Simulation summary

Compound & Case & Functional & Remark & Isotropic ²⁷Al hyperfine coupling a [MHz] & Axial ²⁷Al hyperfine coupling b (A∥ = a + 2b) [MHz] \\
\hline
w-AlN & Zn-Y pair (Zn_Al–Y_Al), charge +1, spin 1, about C1 symmetry, nucleus: Al with 4 N at 1.85 to 1.88 Å, 1.87 Å from the atom with the most spin & r2SCAN on HSE06 geometries & the isotropic part lacks core polarization & -11.3 & 0.28 \\